Calculated properties

| crystal | method | remark | result |
|---|---|---|---|
| in-plane Te_Se + V_Se pair in a suspended 2H-WSe2 monolayer | rev-vdW-DF2 | - | most stable charge with Fermi level in mid gap 0.00 e |
| Fe on Zr's site in free-standing monolayer 1T-ZrSe2 | r²SCAN+rVV10 | - | most stable charge with Fermi level in mid gap -1 e |
| substitutional phosphorus on the sulfur sublattice of an unsupported 2H-MoS2 monolayer at 2% tensile biaxial strain | rev-vdW-DF2 | - | most stable charge with Fermi level in mid gap -1 e |
| isolated Mo adatom on an unsupported MoSi2N4 monolayer | r²SCAN+rVV10 | - | most stable charge with Fermi level in mid gap 0.00 e |
| free-standing ML h-BN containing the Sb_B–H adatom complex | dielectric-dependent range-separated hybrid r²SCAN | - | most stable charge with Fermi level in mid gap 0.00 e; highest stable charge 1 e; lowest stable charge -1 e |
| Janus 2H MoSSe monolayer (no substrate) with substitutional Cr_Mo | HSE06 hybrid DFT | - | most stable charge with Fermi level in mid gap 0.00 e; highest stable charge 0.00 e; lowest stable charge -1 e |
| vanadium on In's site in free-standing monolayer InSe | HSE06 hybrid DFT | a charge is only barely stable | most stable charge with Fermi level in mid gap 0.00 e; highest stable charge 1 e; lowest stable charge -1 e |